First-principles data

hydroxylated anatase TiO2 (001) facet with 4.7 singly coordinated OH groups per nm², surface Ti atom (bonded to 5 O, and to O of the adsorbate; 1.5 Å below the adsorbate-free surface's top heavy atom) beside the adsorbed product of the step O-H* + Ti(OMe)4 → O-Ti(OMe)3* + MeOH, surface concentration Γ = 0.78 nm⁻² | HSE06 ΔSCF on r2SCAN+rVV10 geometries (remark: its lab check passed, but had no case like this; the real surface's full reconstruction is left out; its calibration, in a metal, may not carry over; the product may have lower forms; less sure for a transition metal in a compound) | Ti 2p3/2 core-level binding energy (CLBE, from the surface's pre-adsorption vacuum level, aligned to one measured peak): 463.72 eV
bare TiN(100), surface Ti atom (bonded to H and 5 N; 0.1 Å above the adsorbate-free surface's top heavy atom) beside the adsorbed product of the step BH3 → BH2* + H*, coverage 0.86 per nm² | RPBE ΔSCF on r2SCAN+rVV10 geometries (remark: its lab check passed, but had no case like this; its calibration, in a metal, may not carry over; the product may have lower forms) | EB(Ti 2p3/2) (EF = 0, calibrated to one experimental line): 454.90 eV